{"formula": "[Ag(NO₃)(OH)]− in water", "case": "linear, singlet, ligand bound by 1 O; ligand, in any protonation state: nitrate", "xc": "B3LYP-D4/C-PCM with no outer waters", "length of the O–H bond to the most positive H atom [angstrom]": 0.969, "ZPE [kJ mol⁻¹]": 70.2, "coordination number of Ag": 2}